Computed values

Calculations on aluminum gallium fluoride (AlGaF6) (space group R-3) with r2SCAN+D4 (remark: doubtful: it includes the strain energy of another functional's geometry) yield an enthalpy of mixing ΔH_mix from the R-3c end members GaF3 and AlF3 of 4.779 meV per atom.